First-principles data

We ran DFT-PBE on Mg3S4Zn (R-3m, rhombohedral) (under 6 GPa pressure) and found that its CBM effective mass is 0.32 m₀.